Computed values

Calculations on tetragonal ordered In0.5Al0.5BN2 (I-42m) with GGA-PBEsol yield a ΔHf of -0.53 eV atom⁻¹.